[r²SCAN+U] γ-LiFeO2 [I41/amd]: per-axis rms displacement of Li atoms from equilibrium at 0 K = 0.091 Å, per-axis rms displacement of Fe atoms from equilibrium at 0 K = 0.039 Å, per-axis rms displacement of O atoms from equilibrium at 0 K = 0.054 Å
[r²SCAN+rVV10] ZrTe4 [P4/mcc]: per-axis rms displacement of Zr atoms from equilibrium at 0 K = 0.038 Å, per-axis rms displacement of Te atoms from equilibrium at 0 K = 0.039 Å
[r²SCAN] BaSrSi4 [Pnma]: per-axis rms displacement of Ba atoms from equilibrium at 0 K = 0.041 Å, per-axis rms displacement of Sr atoms from equilibrium at 0 K = 0.051 Å, per-axis rms displacement of Si atoms from equilibrium at 0 K = 0.060 Å
[r²SCAN] La3InCrS7 [P1]: per-axis rms displacement of La atoms from equilibrium at 0 K = 0.039 Å, per-axis rms displacement of In atoms from equilibrium at 0 K = 0.041 Å, per-axis rms displacement of Cr atoms from equilibrium at 0 K = 0.050 Å, per-axis rms displacement of S atoms from equilibrium at 0 K = 0.054 Å
[r²SCAN] GaScCu2O4 [P-3m1, No. 164]: per-axis rms displacement of Cu atoms from equilibrium at 0 K = 0.050 Å, per-axis rms displacement of Sc atoms from equilibrium at 0 K = 0.042 Å, per-axis rms displacement of Ga atoms from equilibrium at 0 K = 0.037 Å, per-axis rms displacement of O atoms from equilibrium at 0 K = 0.052 Å
[r²SCAN] RbSr4B3O9 [Ama2, No. 40]: per-axis rms displacement of Rb atoms from equilibrium at 0 K = 0.048 Å, per-axis rms displacement of Sr atoms from equilibrium at 0 K = 0.039 Å, per-axis rms displacement of B atoms from equilibrium at 0 K = 0.053 Å, per-axis rms displacement of O atoms from equilibrium at 0 K = 0.061 Å
[r²SCAN] ZrMg6O8 [Fm-3m, No. 225]: per-axis rms displacement of Mg atoms from equilibrium at 0 K = 0.051 Å, per-axis rms displacement of Zr atoms from equilibrium at 0 K = 0.032 Å, per-axis rms displacement of O atoms from equilibrium at 0 K = 0.053 Å
[r²SCAN] ZrInAgS4 [Imma, No. 74]: per-axis rms displacement of Ag atoms from equilibrium at 0 K = 0.049 Å, per-axis rms displacement of In atoms from equilibrium at 0 K = 0.045 Å, per-axis rms displacement of Zr atoms from equilibrium at 0 K = 0.046 Å, per-axis rms displacement of S atoms from equilibrium at 0 K = 0.053 Å
[r²SCAN] CuYS2 [P2/m, No. 10]: per-axis rms displacement of Y atoms from equilibrium at 0 K = 0.039 Å, per-axis rms displacement of Cu atoms from equilibrium at 0 K = 0.053 Å, per-axis rms displacement of S atoms from equilibrium at 0 K = 0.050 Å
[r²SCAN] In2Ag2GeS6 [Cc, No. 9]: per-axis rms displacement of Ag atoms from equilibrium at 0 K = 0.057 Å, per-axis rms displacement of In atoms from equilibrium at 0 K = 0.044 Å, per-axis rms displacement of Ge atoms from equilibrium at 0 K = 0.042 Å, per-axis rms displacement of S atoms from equilibrium at 0 K = 0.056 Å
[r²SCAN+rVV10] Ca6Se5S [C2/m, No. 12]: per-axis rms displacement of Ca atoms from equilibrium at 0 K = 0.051 Å, per-axis rms displacement of Se atoms from equilibrium at 0 K = 0.042 Å, per-axis rms displacement of S atoms from equilibrium at 0 K = 0.053 Å
[r²SCAN] Pd4TiZr2Sb4 [I-42m, No. 121]: per-axis rms displacement of Zr atoms from equilibrium at 0 K = 0.035 Å, per-axis rms displacement of Ti atoms from equilibrium at 0 K = 0.043 Å, per-axis rms displacement of Pd atoms from equilibrium at 0 K = 0.036 Å, per-axis rms displacement of Sb atoms from equilibrium at 0 K = 0.035 Å
[r²SCAN+U] MoVFeO7 [P-1, No. 2]: per-axis rms displacement of Fe atoms from equilibrium at 0 K = 0.041 Å, per-axis rms displacement of V atoms from equilibrium at 0 K = 0.038 Å, per-axis rms displacement of Mo atoms from equilibrium at 0 K = 0.038 Å, per-axis rms displacement of O atoms from equilibrium at 0 K = 0.067 Å
[r²SCAN] NdO2H2Cl [P2_1/m, No. 11]: per-axis rms displacement of Nd atoms from equilibrium at 0 K = 0.034 Å, per-axis rms displacement of O atoms from equilibrium at 0 K = 0.060 Å, per-axis rms displacement of H atoms from equilibrium at 0 K = 0.144 Å, per-axis rms displacement of Cl atoms from equilibrium at 0 K = 0.058 Å
[r²SCAN] WIn2O6 [P4_2/mnm, No. 136]: per-axis rms displacement of In atoms from equilibrium at 0 K = 0.033 Å, per-axis rms displacement of W atoms from equilibrium at 0 K = 0.027 Å, per-axis rms displacement of O atoms from equilibrium at 0 K = 0.055 Å
[r²SCAN+rVV10] HgPb2O2I2 [C2/m, No. 12]: per-axis rms displacement of Pb atoms from equilibrium at 0 K = 0.038 Å, per-axis rms displacement of Hg atoms from equilibrium at 0 K = 0.038 Å, per-axis rms displacement of O atoms from equilibrium at 0 K = 0.061 Å, per-axis rms displacement of I atoms from equilibrium at 0 K = 0.046 Å
[r²SCAN] Mn5B6 [Cmmm]: per-axis rms displacement of Mn atoms from equilibrium at 0 K = 0.035 Å, per-axis rms displacement of B atoms from equilibrium at 0 K = 0.053 Å
[r²SCAN] ordered Cd0.25Zn0.75O [P3m1, No. 156]: per-axis rms displacement of Cd atoms from equilibrium at 0 K = 0.044 Å, per-axis rms displacement of Zn atoms from equilibrium at 0 K = 0.044 Å, per-axis rms displacement of O atoms from equilibrium at 0 K = 0.056 Å
[r²SCAN+rVV10] AlSiTe3 [P-31m, No. 162]: per-axis rms displacement of Al atoms from equilibrium at 0 K = 0.059 Å, per-axis rms displacement of Si atoms from equilibrium at 0 K = 0.051 Å, per-axis rms displacement of Te atoms from equilibrium at 0 K = 0.040 Å
[r²SCAN+U] MnNiTeO6 [P4_2nm, No. 102]: per-axis rms displacement of Ni atoms from equilibrium at 0 K = 0.036 Å, per-axis rms displacement of Mn atoms from equilibrium at 0 K = 0.034 Å, per-axis rms displacement of Te atoms from equilibrium at 0 K = 0.027 Å, per-axis rms displacement of O atoms from equilibrium at 0 K = 0.052 Å
[r²SCAN] Cr2CaSrO8 [I-4m2, No. 119]: per-axis rms displacement of Sr atoms from equilibrium at 0 K = 0.040 Å, per-axis rms displacement of Ca atoms from equilibrium at 0 K = 0.052 Å, per-axis rms displacement of Cr atoms from equilibrium at 0 K = 0.041 Å, per-axis rms displacement of O atoms from equilibrium at 0 K = 0.067 Å
[r²SCAN] AlTi2N [R3m, No. 160]: per-axis rms displacement of Ti atoms from equilibrium at 0 K = 0.037 Å, per-axis rms displacement of Al atoms from equilibrium at 0 K = 0.053 Å, per-axis rms displacement of N atoms from equilibrium at 0 K = 0.049 Å
[r²SCAN+rVV10] In2Zn3Te6 [R3, No. 146]: per-axis rms displacement of Zn atoms from equilibrium at 0 K = 0.052 Å, per-axis rms displacement of In atoms from equilibrium at 0 K = 0.043 Å, per-axis rms displacement of Te atoms from equilibrium at 0 K = 0.041 Å
[r²SCAN] Sm2SCl4 [C2/c, No. 15]: per-axis rms displacement of Sm atoms from equilibrium at 0 K = 0.037 Å, per-axis rms displacement of S atoms from equilibrium at 0 K = 0.050 Å, per-axis rms displacement of Cl atoms from equilibrium at 0 K = 0.059 Å